Calculated properties

formula, theory, stretched Si-I bond length in the TS geometry (bond breaking) [Å], "imaginary frequency of the transition state (magnitude, rigid slab) [1/cm]", net Bader charge on the adsorbate in the activated complex [e], ZPE(TS) − ZPE(reactant state) [eV]
"surface reaction SiI4_ads → SiI3_ads + I_ads on CoSi2(110), Co/Si termination", rev-vdW-DF2, 2.83, 28, -0.27, -0.01